Simulation summary

## Bi<sub>8</sub>Se<sub>3</sub> [R-3m, #166]
r2SCAN+rVV10 results
calculated E<sub>g</sub>: 0.00 eV

## Mo<sub>2</sub>S<sub>2</sub>SeTe, 2D sheet, in-plane strain: +2.4%, biaxial
PET-OMAD-S (machine-learned potential) results
strain energy per atom: 13.82 meV atom⁻¹
average in-plane stress σ<sub>2D</sub> (+ tensile, − compressive): 2.911 N/m

## Sn5S2SeTe2 [I4mm]
PET-MAD-S 1.6 (machine-learned potential) results
minimum optical phonon frequency ω<sub>min</sub> at the Γ point (imaginary modes negative): -117.6 cm⁻¹

## SbGaO<sub>2</sub>S [P4mm, #99]
LDA results
calculated E<sub>g</sub>: 0.60 eV

## Sn2NbVO8F2 [Cm]
PBEsol results
calculated lowest direct band-gap energy E<sub>dir</sub>: 3.159 eV

## Sr<sub>2</sub>LuNbO<sub>6</sub> [C2/m, #12]
PBEsol results
formation energy per atom: -3.22 eV/atom

## Zn<sub>2</sub>AlPN<sub>4</sub> [I-4, #82]
optB88-vdW results
calculated E<sub>g</sub>: 3.06 eV

## monoclinic ZrO2 [P21/c], +6.75% shear strain between [100] and [010]
vdW-DF2 results
strain energy per atom: 18.72 meV atom⁻¹
shearing stress (τ): 6.808 GPa